crystal & system & method & remark & E$_{TS}$ relative to separated reactants [eV] & activation energy of the reverse reaction [eV] \\
\hline
α-cristobalite SiO$_{2}$(101) with 4.9 single Si-OH groups per nm² & reaction O-Zr(C5H5)(NMe2)2* + O3 → O-Zr(C5H5)(NMe2)(NMeCH2-OOOH)* (oxidant's insertion; following O-H* + ZrCp(NMe2)3 → O-Zr(C5H5)(NMe2)2* + HNMe2; the grafted Zr is bonded to one O of the surface), 1.63 nm² cell & RPBE//r2SCAN+rVV10 & not checked against measurements; a higher saddle may lie on the way; a lower path may exist; one determinant describes ozone poorly & -0.18 & 1.42 \\